Computed values

According to Boltzmann equation in PET-MAD, on a structure that the potential relaxed and DFT didn't, Lu2Cu6In3GaO12 (P-31m) (temperature: 300, grain: 50) has a lattice thermal conductivity in its best direction at 300 K by the Boltzmann equation in a learned potential of 12.10 W/(m K), a lattice thermal conductivity in its worst direction at 300 K by the Boltzmann equation in a learned potential of 8.51 W/(m K), a ratio of the best direction's lattice thermal conductivity to the worst's at 300 K by the Boltzmann equation in a learned potential of 1.42, a mean lattice thermal conductivity with one isotope of each element at 300 K by the Boltzmann equation in a learned potential of 11.01 W/(m K), a mean width of the phonons, as a share of their frequency, at 300 K by the Boltzmann equation in a learned potential of 1.62 % and a share of the lattice thermal conductivity that is tunnelling between modes at 300 K by the Boltzmann equation in a learned potential of 3.65 %.

At the DFT-HSE06 level, Ti₅O₁₃S (P1̄, triclinic) shows a magnetic moment of 0.00 μB/atom.

According to an independent-particle absorption spectrum (r2SCAN+U), CuRa₂O₃ (Cmcm, orthorhombic) has a limiting solar efficiency of a film 100 nm thick of 25.6 %.

At the DFT-r2SCAN level, a (101) slab of MnP-type platinum silicide shows a surface energy of 1.40 J/m2.

According to DFT-r2SCAN, a (112) slab of Cu₂Nb₃Ti₂ (I4/mmm, tetragonal) has a surface energy of 2.20 J/m2.

According to DFT-r2SCAN, W2Re2Al3 (I4/mmm) has a density of 13.27 g/cm³, an energy above competing phases of 62 meV/atom, a cohesive energy of 6.19 eV/atom and a states at Fermi level of 0.25 per eV per atom.

According to DFT-HSE06, MgSeO₄ (magnesium selenate) (Cmcm, orthorhombic) has a volume of 11.9 Å³/atom.

According to r2SCANh, SrTaO₂N (strontium tantalum oxynitride) (Cc, monoclinic) has a magnetic moment of 0.00 μB/atom.

At the r2SCAN+D4 level, Li₂Te (lithium telluride) (P6₃/mmc, hexagonal) shows a magnetic moment of 0.00 μB/atom.

According to vdW-DF3-opt2, Re₂PdO₈ (P4̄, tetragonal) has a volume of 16.9 Å³/atom.

At the G0W0 from HSE06 with spin-orbit coupling level, PbB₆ (lead hexaboride) (Pm3̄m, cubic) shows an inversion energy by G0W0 (negative if inverted) of 2.07 eV and a margin of the class by G0W0 of 2.07 eV.

According to DFT-r2SCAN, GaTlCs₂Te₄ (C2/c, monoclinic) has a density of 5.05 g/cm³, an energy above competing phases of 5 meV/atom and a cohesive energy of 2.73 eV/atom.

According to DFT-r2SCAN, the (101) surface of marcasite-type FeSe2 (Pnnm) (no spin) has a surface energy of 0.80 J/m2.

At the r2SCAN+rVV10 level, the (110) surface of AgAlSnSe4 (I-4) shows a surface energy of 0.68 J/m2.

At the DFT-r2SCAN level, Sc₄Ca₃O₈ (Cmcm, orthorhombic) shows a formation energy of -3.37 eV/atom.

According to DFT-r2SCAN, a (134̄1) slab of Nb₃TiLaSr₃O₁₂ (R3̄m, rhombohedral) has a surface energy of 1.31 J/m2.

At the DFT-r2SCAN level, Ni₄NaO₅ (P1̄, triclinic) shows a volume of 9.2 Å³/atom.

According to DFT-r2SCAN, Al₂S₃ (aluminium sulfide) (I4₁/amd, tetragonal) has a magnetic moment of 0.00 μB/atom.

According to Meep, on r2SCAN, Ta₁₅Ba₂O₃₂ (R3̄, rhombohedral) has a wire-grid extinction ratio at 248 nm of 14.9 dB and a wire-grid transmittance at 248 nm of 58 %.

At the rev-vdW-DF2 level, TlSe (thallium monoselenide) (R3̄m, rhombohedral) shows a magnetic moment of 0.00 μB/atom.

At the strained cells' levels (r2SCAN, without spin-orbit coupling) level, BiMgK (P4/nmm, tetragonal) (temperature: 900, bands: hse06, carriers: holes, doping: 19) shows a holes' deformation potential of 2.7 eV.

According to DFT-r2SCAN, Al₃₂O₄₇ (C2, monoclinic) has a magnetic moment of 0.00 μB/atom.

At the r2SCAN+U level, NiKO₂ (Pbca, orthorhombic) shows a largest atomic moment of 1.81 μB, a magnetisation of 0.00 T and a lead of parallel spins over the best other order of -187 meV per magnetic atom.

At the DFT-r2SCAN level, Sr3PbHf4Ge4O20 (C2) shows a density of 6.63 g/cm³, an energy above competing phases of 2 meV/atom and a cohesive energy of 6.19 eV/atom.

At the perturbation theory (r2SCAN) level, Sn₆As₇P (C2, monoclinic) (temperature: 900, bands: hse06, carriers: holes, doping: 19) shows an electronic permittivity, as AMSET was given it of 14.9.

At the Eliashberg theory (on r2SCAN's linear response, with PBEsol's spin-orbit correction) level, ScHfN2 (R-3m) shows a Sommerfeld coefficient γ in r2SCAN, with any correction for spin-orbit coupling of 2.95 mJ/(mol K²), a superconducting temperature by anisotropic Eliashberg theory in r2SCAN, with any correction for spin-orbit coupling of 1.5 K, an electron-phonon coupling λ of 0.44, a superconducting temperature by isotropic Eliashberg theory of 1.3 K, a London penetration depth without defects in r2SCAN, with any correction for spin-orbit coupling of 35 nm and a coherence length without defects in r2SCAN, with any correction for spin-orbit coupling of 689 nm.

At the r2SCAN+rVV10 level, Ag₃LiSi₂O₆ (Pca2₁, orthorhombic) shows a bulk modulus of 92 GPa.

According to r2SCAN+U, ZnSi2O5 (Cccm) (no spin) has a volume of 14.5 Å³/atom.

According to DFT-HSE06, Nb₂LaBaO₃N₃ (Pc, monoclinic) has a magnetic moment of 0.00 μB/atom.

At the DFT-r2SCAN level, TiHf₂O₆ (Pbcn, orthorhombic) (remark: without LO-TO splitting) shows a highest zone-center phonon of 819 cm-1.

At the Boltzmann equation in r2SCAN+rVV10 level, InSbTeSe2 (R3m) (temperature: 300) shows a mean lattice thermal conductivity at 300 K by the Boltzmann equation in r2SCAN of 1.08 W/(m K), a lattice thermal conductivity in its worst direction at 300 K by the Boltzmann equation in r2SCAN of 0.48 W/(m K), a ratio of the best direction's lattice thermal conductivity to the worst's at 300 K by the Boltzmann equation in r2SCAN of 2.91, a mean width of the phonons, as a share of their frequency, at 300 K by the Boltzmann equation in r2SCAN of 4.81 % and a share of the lattice thermal conductivity that is tunnelling between modes at 300 K by the Boltzmann equation in r2SCAN of 12.24 %.

At the DFT-r2SCAN level, Sr₂K₅O₂ (P4/mmm, tetragonal) shows a reflectance at 58.4 nm by TDDFT of 0.80 %, a reflectance at 30.4 nm by TDDFT of 0.30 %, a depth of absorption at 58.4 nm by TDDFT of 30.1 nm and a depth of absorption at 30.4 nm by TDDFT of 58.1 nm.